DFT results

[r2SCAN] CsAgF3 in I4/mcm, +2.4% biaxial strain in the (001) plane: density of states within about 0.2 eV of the Fermi level = 0.219 states/eV per atom, energy relative to the unstrained cell = 2.138 meV/atom, mean in-plane stress, positive in tension = 1.144 GPa